compound  symmetry  functional  lowest optical phonon at the zone centre (negative if imaginary) [cm⁻¹]
Mn2IrSi  F-43m  SevenNet-l3i5 (machine-learned potential)  103.9